Calculated properties

* Cs₁₂Ag₅Bi₆InBr₃₆ [C2/m]: HSEsol volume 36 Å³/atom
* Ni₄GaSi₇ [Cm]: r²SCAN volume 13 Å³/atom